Crystal, Symmetry, System, Method, Remark, Result
bare Ru(0001), -, "Al atom (bonded to 3 N, and to 3 Ru of the surface) of intact adsorbed Al(NMe2)3, coverage 0.99 per nm²", r2SCAN+rVV10, -, bond length Al-N 1.90 Å; bond length Al-Ru (to the surface) 2.57 Å; height above the adsorbate-free surface's top heavy atom 2.1 Å
Cu, "Fm-3m, No. 225", "N-O pair (interstitial N and interstitial O), supercell with 108 lattice sites", r2SCAN, "not checked against measurements; may not be converged with the k-mesh; only an order of magnitude, with no vibrational entropy", "log10 of the equilibrium pairing constant (the pairs' concentration over the product of the lone atoms', all per host atom, in dilute solution at 100 °C) 2.2; log10 of the equilibrium pairing constant (the pairs' concentration over the product of the lone atoms', all per host atom, in dilute solution at 400 °C) 1.9"